With PBEsol+U+SOC, we obtain for Eu2MnH6 (P-3m1) a mean density of states in a window of roughly ±0.2 eV centred on EF of 0.568 states/eV per atom, a maximum spin magnetic moment on a single atom of 6.677 μ_B and a maximum on-site orbital magnetic moment (absolute value) of 0.035 μ_B. With LDA, we obtain for Cs2RuF6 (cesium ruthenium fluoride) (Fm-3m, #225) a magnetic moment per atom of 0.2 μB/atom.